Computed values

When Y$_3$C$_2$Sb (space group P6$_3$/mmc, no. 194) is calculated with r²SCAN, the electrons per atom (filled shells, Y 4d) is 1.9, the electrons per atom (filled shells, C 2p) is 3.3, the band centre from the Fermi level (filled shells, C 2p) is -0.87 eV, the electrons per atom (filled shells, Sb 5s) is 1.7, the band centre from the Fermi level (filled shells, Sb 5s) is -9.10 eV and the electrons per atom (filled shells, Sb 5p) is 3.5.
When Pd$_5$AuAs (space group P4/mmm, no. 123) is calculated with r²SCAN, the electrons per atom (filled shells, Pd 4d) is 9.3, the band centre from the Fermi level (filled shells, Pd 4d) is -2.70 eV, the electrons per atom (filled shells, Au 5d) is 9.7, the band centre from the Fermi level (filled shells, Au 5d) is -4.14 eV, the electrons per atom (filled shells, As 4s) is 1.6 and the band centre from the Fermi level (filled shells, As 4s) is -12.30 eV.
We ran r²SCAN on Sr$_2$ZrRh$_4$Sb$_3$ (space group P-4m2, no. 115) and found that its electrons per atom (filled shells, Sb 5p) is 3.7 and its band centre from the Fermi level (filled shells, Sb 5p) is -3.73 eV.
When Ba$_2$In$_3$Al$_5$ (space group P-4m2, no. 115) is calculated with r²SCAN, the electrons per atom (filled shells, Ba 5p) is 5.9, the band centre from the Fermi level (filled shells, Ba 5p) is -13.96 eV, the electrons per atom (filled shells, In 5s) is 1.1, the band centre from the Fermi level (filled shells, In 5s) is -6.08 eV, the electrons per atom (filled shells, In 5p) is 2.4 and the band centre from the Fermi level (filled shells, In 5p) is -3.00 eV.
We ran r²SCAN+U on K$_2$CuCl$_4$·2H$_2$O (space group P4$_2$/mnm, no. 136) and found that its electrons per atom (filled shells, H 1s) is 0.4, its band centre from the valence band top (filled shells, H 1s) is -7.42 eV, its electrons per atom (filled shells, Cl 3p) is 5.7 and its band centre from the valence band top (filled shells, Cl 3p) is -1.26 eV.
When BiMgSc$_2$O$_6$ (space group R3, no. 146) is calculated with r²SCAN, the electrons per atom (filled shells, O 2p) is 5.1 and the band centre from the valence band top (filled shells, O 2p) is -2.89 eV.
We ran r²SCAN on Hf$_2$ON$_2$ (space group P1, no. 1) and found that its electrons per atom (filled shells, Hf 5d) is 1.9, its band centre from the valence band top (filled shells, Hf 5d) is -3.40 eV, its electrons per atom (filled shells, O 2p) is 5.0, its band centre from the valence band top (filled shells, O 2p) is -4.19 eV, its electrons per atom (filled shells, N 2p) is 4.2 and its band centre from the valence band top (filled shells, N 2p) is -2.25 eV.
When ZnGa$_4$Bi (space group C2/m, no. 12) is calculated with r²SCAN, the electrons per atom (filled shells, Zn 3d) is 9.9, the band centre from the Fermi level (filled shells, Zn 3d) is -7.79 eV, the electrons per atom (filled shells, Ga 4s) is 1.2, the band centre from the Fermi level (filled shells, Ga 4s) is -6.02 eV, the electrons per atom (filled shells, Ga 4p) is 2.1 and the electrons per atom (filled shells, Bi 6s) is 1.8.